Calculated properties

- MnInAlSe<sub>4</sub> (I-4): DFT-HSE06 ε<sub>∞</sub> 5.75, real part of the refractive index 2.40, Δn 0.005, normal-incidence reflectance below the band gap 0.169, electronic contribution to the polarizability 27.1 Å³ per formula unit
- Rb<sub>3</sub>CrF<sub>7</sub> (P4/mbm): DFT-HSE06 ε<sub>∞</sub> 2.19, real part of the refractive index 1.48, Δn 0.024, normal-incidence reflectance below the band gap 0.037, electronic contribution to the polarizability 12.8 Å³ per formula unit
- CaTi2O4-type iron(II) chromite: r2SCAN+U and HSE06 (remark: has imaginary modes) ε<sub>∞</sub> 5.39, real part of the refractive index 2.32, Δn 0.069, normal-incidence reflectance below the band gap 0.158, electronic contribution to the polarizability 9.51 Å³ per formula unit, highest polar longitudinal optical phonon frequency 712 1/cm [measured: FeCr2O4 (chromite, Fd-3m): refractive index = 2.16 (at 589 nm)]
- Zr<sub>2</sub>ON<sub>2</sub> (P1): DFT-r2SCAN ε<sub>∞</sub> 7.04, ε<sub>ion</sub> 21.3, real part of the refractive index 2.65, Δn 0.046, normal-incidence reflectance below the band gap 0.205, electronic contribution to the polarizability 10.4 Å³ per formula unit
- Sr<sub>4</sub>Ni<sub>3</sub>O<sub>9</sub> (P321): DFT-HSE06 ε<sub>∞</sub> 4.68, real part of the refractive index 2.16, Δn 0.314, normal-incidence reflectance below the band gap 0.135, electronic contribution to the polarizability 26.4 Å³ per formula unit
- Tl<sub>3</sub>NbSe<sub>4</sub> (I-43m): r2SCAN and r2SCAN+rVV10 ε<sub>∞</sub> 7.67, ε<sub>ion</sub> 10.9, real part of the refractive index 2.77, Δn 0.000, normal-incidence reflectance below the band gap 0.220, electronic contribution to the polarizability 39.9 Å³ per formula unit
- ZnIn2Te3S (P1): r2SCAN and r2SCAN+rVV10 ε<sub>∞</sub> 8.08, ε<sub>ion</sub> 3.24, real part of the refractive index 2.84, Δn 0.158, normal-incidence reflectance below the band gap 0.230, electronic contribution to the polarizability 36.4 Å³ per formula unit
- La<sub>8</sub>GaAl<sub>7</sub>O<sub>24</sub> (Pm-3m): DFT-r2SCAN (remark: has imaginary modes) ε<sub>∞</sub> 4.48, real part of the refractive index 2.12, Δn 0.000, normal-incidence reflectance below the band gap 0.129, electronic contribution to the polarizability 56.2 Å³ per formula unit, highest polar longitudinal optical phonon frequency 747 1/cm
- BaAg2Hg2O4 (P4/nbm): DFT-HSE06 ε<sub>∞</sub> 4.93, real part of the refractive index 2.22, Δn 0.137, normal-incidence reflectance below the band gap 0.144, electronic contribution to the polarizability 22.3 Å³ per formula unit
- strontium nitride hydride (R-3m): DFT-HSE06 ε<sub>∞</sub> 4.71, real part of the refractive index 2.17, Δn 0.052, normal-incidence reflectance below the band gap 0.136, electronic contribution to the polarizability 10.5 Å³ per formula unit
- rhenium dioxide trifluoride (P2<sub>1</sub>/c): r2SCAN and r2SCAN+rVV10 ε<sub>∞</sub> 2.75, ε<sub>ion</sub> 2.88, real part of the refractive index 1.66, Δn 0.120, normal-incidence reflectance below the band gap 0.062, electronic contribution to the polarizability 6.93 Å³ per formula unit
- olivine Tm<sub>2</sub>ZnS<sub>4</sub>: DFT-HSE06 ε<sub>∞</sub> 5.23, real part of the refractive index 2.29, Δn 0.015, normal-incidence reflectance below the band gap 0.153, electronic contribution to the polarizability 22.5 Å³ per formula unit
- CaCoSnO<sub>4</sub> (Imma): DFT-HSE06 ε<sub>∞</sub> 3.52, real part of the refractive index 1.88, Δn 0.071, normal-incidence reflectance below the band gap 0.093, electronic contribution to the polarizability 10.1 Å³ per formula unit
- orthorhombic SiP (Cmc21): r2SCAN and r2SCAN+rVV10 ε<sub>∞</sub> 8.45, ε<sub>ion</sub> 0.82, real part of the refractive index 2.91, Δn 0.536, normal-incidence reflectance below the band gap 0.238, electronic contribution to the polarizability 7.07 Å³ per formula unit
- Bi<sub>2</sub>MgMnO<sub>6</sub> (R3): DFT-HSE06 ε<sub>∞</sub> 6.03, real part of the refractive index 2.46, Δn 0.063, normal-incidence reflectance below the band gap 0.177, electronic contribution to the polarizability 17.9 Å³ per formula unit
- Ba<sub>6</sub>Te<sub>2</sub>Se<sub>3</sub>S (C2/m): DFT-HSE06 ε<sub>∞</sub> 4.83, real part of the refractive index 2.20, Δn 0.005, normal-incidence reflectance below the band gap 0.140, electronic contribution to the polarizability 60.8 Å³ per formula unit
- Ba<sub>2</sub>CrN<sub>3</sub> (P-1): DFT-HSE06 ε<sub>∞</sub> 6.00, real part of the refractive index 2.45, Δn 0.357, normal-incidence reflectance below the band gap 0.177, electronic contribution to the polarizability 16.1 Å³ per formula unit
- Pb2AuI7 (P-1): r2SCAN and r2SCAN+rVV10 ε<sub>∞</sub> 7.84, ε<sub>ion</sub> 14.2, real part of the refractive index 2.80, Δn 0.996, normal-incidence reflectance below the band gap 0.224, electronic contribution to the polarizability 63.7 Å³ per formula unit
- ilmenite-type silver antimonate: DFT-HSE06 ε<sub>∞</sub> 3.93, real part of the refractive index 1.98, Δn 0.054, normal-incidence reflectance below the band gap 0.108, electronic contribution to the polarizability 8.14 Å³ per formula unit
- Y<sub>4</sub>Se<sub>7</sub>S (P1): DFT-r2SCAN ε<sub>∞</sub> 14.0, ε<sub>ion</sub> 30.8, real part of the refractive index 3.75, Δn 1.519, normal-incidence reflectance below the band gap 0.335, electronic contribution to the polarizability 53.3 Å³ per formula unit
- AgInGeSe<sub>4</sub> (I-4): DFT-HSE06 ε<sub>∞</sub> 6.58, real part of the refractive index 2.56, Δn 0.019, normal-incidence reflectance below the band gap 0.193, electronic contribution to the polarizability 29.7 Å³ per formula unit
- marcasite-type osmium ditelluride: DFT-r2SCAN ε<sub>∞</sub> 16.3, ε<sub>ion</sub> 6.95, real part of the refractive index 4.04, Δn 0.383, normal-incidence reflectance below the band gap 0.364, electronic contribution to the polarizability 13.9 Å³ per formula unit
- Rb<sub>2</sub>KHoF<sub>6</sub> (P2<sub>1</sub>/c): DFT-r2SCAN ε<sub>∞</sub> 2.00, ε<sub>ion</sub> 5.56, real part of the refractive index 1.41, Δn 0.004, normal-incidence reflectance below the band gap 0.029, electronic contribution to the polarizability 11.7 Å³ per formula unit
- Ag<sub>2</sub>Al<sub>2</sub>Se<sub>3</sub>S (C2): DFT-r2SCAN ε<sub>∞</sub> 5.89, ε<sub>ion</sub> 2.44, real part of the refractive index 2.43, Δn 0.080, normal-incidence reflectance below the band gap 0.174, electronic contribution to the polarizability 28.0 Å³ per formula unit